[PBEsol] Ti5CN4 (R-3m, rhombohedral): heat of formation = -1.77 eV/atom
[r²SCAN] NbHf5C3 (P31m, trigonal): heat of formation = -0.73 eV/atom
[RPA@r2SCAN] In2AuSc3 (P4/mmm, tetragonal): heat of formation = -0.56 eV/atom
[RPA@r2SCAN] PbB2ZrO6 (R-3): heat of formation = -2.69 eV/atom
[PBEsol] NiGeF4 (C2/c, monoclinic): heat of formation = -1.76 eV/atom
[N12] RhSb2 (P2_1/c, monoclinic): heat of formation = -0.52 eV/atom
[LDA] CuSnCd2S4 (Imm2, orthorhombic) (remark: doubtful: it includes the strain energy of another functional's geometry): heat of formation = -0.30 eV/atom
[SevenNet-0 (machine-learned potential)] SnAl2Te (I-42d, tetragonal): heat of formation = -0.11 eV/atom
[GAM] In4GaP4Sb (Imm2): heat of formation = -0.06 eV/atom
[SevenNet-l3i5 (machine-learned potential)] ZrAl4GeO10 (Amm2, orthorhombic): heat of formation = -2.75 eV/atom
[HSE06] PbSn5S6 (C2/m) (remark: doubtful: it includes the strain energy of another functional's geometry): heat of formation = -0.36 eV/atom
[HSE06] Sn7Rh2Ca (I4/mmm, tetragonal): heat of formation = -0.43 eV/atom
[PBEsol] MgPd2Pt (P4/mmm, tetragonal): heat of formation = -0.49 eV/atom
[PBEsol] CaAg2SnSe4 (I-42m): heat of formation = -0.59 eV/atom
[r²SCAN] PbHg2ZnTe4 (P-4m2): heat of formation = -0.27 eV/atom
[r²SCAN] GaSiO3 (P-31m, trigonal): heat of formation = -2.49 eV/atom
[rev-vdW-DF2] SnGe6Se3Te4 (R3m): heat of formation = -0.18 eV/atom
[r²SCAN] Pt2HfS2Se4 (P3m1, trigonal) (remark: doubtful: it includes the strain energy of another functional's geometry): heat of formation = -0.86 eV/atom
[TM] CsZnBiBr6 (P-31c) (remark: doubtful: it includes the strain energy of another functional's geometry): heat of formation = -1.19 eV/atom
[r2SCAN+rVV10] LiNaRb4B2P4 (Cm, monoclinic): heat of formation = -0.54 eV/atom
[PET-MAD-S 1.6 (machine-learned potential)] Zr3Y5N8 (R-3m, rhombohedral): heat of formation = -1.99 eV/atom
[HSE06] AlGaZn2La (Imm2, orthorhombic) (remark: doubtful: it includes the strain energy of another functional's geometry): heat of formation = -0.54 eV/atom
[PBEsol] MgCdSi2As4 (Ama2): heat of formation = -0.09 eV/atom
[LDA] RhPt3 (Pmmn) (remark: doubtful: it includes the strain energy of another functional's geometry): heat of formation = 0.06 eV/atom
[r2SCAN+D3(BJ)] SnTiZrS6 (R-3, rhombohedral), 100% unlike-species pairs, R-3 ordering: heat of formation = -1.27 eV/atom
[PBEsol] TiMo2TaSi4 (Pmm2): heat of formation = -0.39 eV/atom
[MACE-MPA-0 (machine-learned potential)] Fe3Pt2Pd3 (R-3m, rhombohedral) (remark: not the ground state): heat of formation = -0.06 eV/atom
[MS0] AuPt5 (P4/mmm, tetragonal): heat of formation = 0.03 eV/atom
[LDA] Ga3B2As5 (Imm2, orthorhombic) (remark: doubtful: it includes the strain energy of another functional's geometry): heat of formation = -0.07 eV/atom
[r2SCAN+rVV10] Al3Co4Ti2 (P-3m1, trigonal): heat of formation = -0.52 eV/atom
[PET-MAD-S 1.6 (machine-learned potential)] BeGePSb (Cc, monoclinic): heat of formation = -0.12 eV/atom
[r²SCAN] AlNbO4 (Cmcm) (remark: doubtful: two programs disagree under PBEsol): heat of formation = -2.99 eV/atom